a free-standing brookite TiO2(100) slab with 5 cation layers (orientation given in the axes of a 9.2 × 5.4 × 5.1 Å cell, both faces clean) was studied in PBEsol on r2SCAN+rVV10 geometries (remark: not checked against measurements; these methods wrongly put other TiO2 phases below rutile), where its E − E_bulk(rutile, P42/mnm) equals 316.0 meV per cation and its energy of the bulk counterpart above bulk rutile (P42/mnm) equals -41.9 meV per cation.